Computed values

Cr3(P2O7)2 (P21/c)
functional: r²SCAN+U
net magnetic moment: 0.48 μB/atom

CaInVCl6 (P312)
functional: r²SCAN+U+rVV10
magnetisation: 0.091 T

Ta$_9$W (P2$_1$/m, no. 11)
functional: DFT-r2SCAN
electrons per atom (filled shells, Ta 5d): 4.0
band centre from the Fermi level (filled shells, Ta 5d): -1.79 eV
electrons per atom (filled shells, W 5d): 5.0
band centre from the Fermi level (filled shells, W 5d): -1.99 eV

YCoP (I4$_1$md, no. 109)
functional: DFT-r2SCAN
wavelength (dip in reflectance): 400 nm
reflectance (dip in reflectance): 23 %

LaPtIn (Pnma, no. 62)
functional: DFT-r2SCAN
resistivity times mean free path along worst axis: 35.7 ×10⁻¹⁶ Ω m²

HgTiTeO$_6$ (P$\bar{3}$1c, no. 163)
functional: DFT-r2SCAN
electron mass (in the ab plane): 0.37 m_e
electron mass (along c): 0.51 m_e

Re$_2$P (Pnma, no. 62)
functional: DFT-r2SCAN
nearest neighbours (Re–P): 2.32 Å

BaTbAgS$_3$ (C2/m, no. 12)
functional: r²SCAN+rVV10
electrons per atom (filled shells, Ag 4d): 9.9
band centre from the valence band top (filled shells, Ag 4d): -3.33 eV
electrons per atom (filled shells, Ba 5p): 6.0
band centre from the valence band top (filled shells, Ba 5p): -12.41 eV
electrons per atom (filled shells, Tb 5d): 1.8
electrons per atom (filled shells, S 3p): 5.0

Hg$_2$InAlCl$_4$ (Cm, no. 8)
functional: r²SCAN+rVV10 shifted to the HSE06 gap
refractive index at 589 nm (along a): 2.26
refractive index at 589 nm (perpendicular to the ab plane): 2.17
refractive index at 589 nm (along b): 2.76

Ba$_2$TaO$_5$ (Pnma, no. 62)
functional: DFT-r2SCAN
net spin moment (with spin-orbit coupling): 1.00 μB per formula unit

TaWO$_6$ (Fm$\bar{3}$m, no. 225)
functional: DFT-r2SCAN
mean Bader basin volume (Ta): 9.0 Å³
mean Bader basin volume (W): 8.5 Å³
mean Bader basin volume (O): 15.5 Å³

Ba$_2$Mg$_4$AgSn$_3$ (P$\bar{4}$m2, no. 115)
functional: DFT-r2SCAN
states at the Fermi level: 0.39 per eV per atom

Co$_2$FeV$_3$(PO$_4$)$_6$ (P1, no. 1)
functional: r²SCAN+U
electron density of states mass: 11 m_e
effective density of conduction states at 300 K: 9e+20 per cm³
distance to the next conduction band of its spin: 0.01 eV
distance to the conduction bottom of the other spin: 0.93 eV
hole mass: 13 m_e
hole density of states mass: 7.1 m_e

Pt$_3$Sn (P6$_3$/mmc, no. 194)
functional: DFT-r2SCAN
nearest neighbours (Pt–Pt): 2.84 Å
nearest neighbours (Pt–Sn): 2.85 Å

Ag$_3$SbI$_2$F$_6$ (C2/m, no. 12)
functional: r²SCAN shifted to the HSE06 gap
onset of direct absorption at 1 per μm: 3.86 eV
calculated onset above band gap: 1.00 eV
onset of direct absorption at 10 per μm: 4.34 eV
direct absorption at 589 nm: 0.00 per μm
efficiency of an ideal solar cell 0.5 μm thick by direct absorption: 0.9 %

Sc$_2$Rh$_5$BeB$_2$ (P4/mbm, no. 127)
functional: DFT-r2SCAN
bulk modulus: 209 GPa